Calculated properties

ScIn2AlN4 (P2/m), neutral In vacancy (site 1 of 2), 32-atom cell, from the pure elements
functional: SevenNet-0 (machine-learned potential)
formation energy: 0.66 eV

HgCr2Se4 (Fd-3m), neutral Se vacancy, 28-atom cell, from the pure elements
functional: r²SCAN
formation energy: 1.94 eV

BiSnRb (P6₃mc, #186), neutral O interstitial, 24-atom cell, chemical potentials of the pure elements
functional: SevenNet-l3i5 (machine-learned potential)
formation energy: -2.45 eV

AlSc₅N₆ (Pmmm, #47), neutral Sc vacancy (site 3 of 3), 48-atom cell, chemical potentials of the pure elements
functional: LDA
remark: doubtful: it includes the strain energy of another functional's geometry
formation energy: 9.91 eV

Nb₂TaZr (P4/mmm, #123), neutral Zr antisite on the Ta site, 32-atom cell, chemical potentials of the pure elements
functional: PET-MAD-S 1.6 (machine-learned potential)
formation energy: 0.52 eV

Ga₅InN₄As₂ (Cm, #8), neutral N antisite on the As site (next to 3 Ga and 1 In), 36-atom cell, chemical potentials of the pure elements
functional: r²SCAN+D3(BJ)-ATM
formation energy: -0.81 eV

Bi₃Ba₅O (Fmmm, #69), neutral Bi vacancy (site 3 of 3), 36-atom cell, chemical potentials of the pure elements
functional: MACE-MPA-0 (machine-learned potential)
formation energy: 1.39 eV

Zr₃C₂S (P6₃/mmc, #194), neutral C vacancy, 48-atom cell, chemical potentials of the pure elements
functional: GGA-PBEsol
formation energy: 2.37 eV

Ba2Sr7 (P-3m1), neutral Ba vacancy, 36-atom cell, Ba-rich
functional: GGA-PBEsol
formation energy: 0.92 eV

B₃P₂As (P3m1, #156), neutral P vacancy (site 1 of 2), 24-atom cell, chemical potentials of the pure elements
functional: GGA-PBEsol
remark: doubtful: the cell, or its vacuum, may be too small for this result
formation energy: 4.97 eV

LaGe₅ (Immm, #71), neutral O interstitial, supercell of 24 atoms, under germanium-rich conditions
functional: MACE-MPA-0 (machine-learned potential)
formation energy: -2.74 eV

AlCu₂AgSc₄ (R3̄m, #166), neutral Cu antisite on the Ag site, 32-atom cell, chemical potentials of the pure elements
functional: r²SCAN+SOC
remark: doubtful: it includes the strain energy of another functional's geometry
formation energy: -0.07 eV

IrTiGe (Pnma, #62), neutral C interstitial, 24-atom cell, chemical potentials of the pure elements
functional: OFR2
remark: doubtful: it includes the strain energy of another functional's geometry
formation energy: 1.46 eV

Zn₅HgCdTe₇ (R3m, #160), neutral Hg antisite on the Zn site (site 1 of 5), 42-atom cell, chemical potentials of the pure elements
functional: GGA-PBEsol
formation energy: 0.51 eV

Pt₂Sc₃Mg (Pmc2₁, #26), neutral Mg antisite on the Pt site (next to 4 Mg and 5 Sc), 24-atom cell, chemical potentials of the pure elements
functional: GGA-PBEsol
formation energy: 3.19 eV

BeZnSe2 (P-4m2), neutral Be-on-Zn antisite, 32-atom cell, from the pure elements
functional: HSE
remark: doubtful: it includes the strain energy of another functional's geometry
formation energy: -0.13 eV

ZnLa₂Ge (Fm3̄m, #225), neutral H interstitial, 32-atom cell, chemical potentials of the pure elements
functional: r²SCAN
formation energy: -0.11 eV

RhMnBaP₂ (I4̄m2, #119), neutral P vacancy, 25-atom cell, chemical potentials of the pure elements
functional: r²SCAN
remark: doubtful: it includes the strain energy of another functional's geometry
formation energy: 1.84 eV

WMo3S6Te2 (Pm), neutral Mo vacancy (site 3 of 3), 24-atom cell, from the pure elements
functional: LDA
remark: doubtful: it includes the strain energy of another functional's geometry
formation energy: 5.27 eV

ZnCu₂RuSc₄ (R3̄m, #166), neutral Ru vacancy, 32-atom cell, chemical potentials of the pure elements
functional: r²SCAN
formation energy: 2.03 eV

CoNi2CuAl4 (R-3m), neutral Al-on-Ni antisite, 32-atom cell, from the pure elements
functional: HSE
remark: doubtful: it includes the strain energy of another functional's geometry
formation energy: 2.32 eV

W3Mo2GeSi9 (Fmm2), neutral W vacancy (next to 10 Si), 45-atom cell, from the pure elements
functional: BEEF-vdW
remark: doubtful: it includes the strain energy of another functional's geometry
formation energy: 3.31 eV

NbSi (P2₁3, #198), neutral Si vacancy, supercell of 32 atoms, under silicon-rich conditions
functional: PET-OMAD-S (machine-learned potential)
formation energy: 3.23 eV

HfGeSiN₄ (I2₁2₁2₁, #24), neutral Ge vacancy, 28-atom cell, chemical potentials of the pure elements
functional: GGA-PBEsol
remark: doubtful: the cell, or its vacuum, may be too small for this result
formation energy: 5.44 eV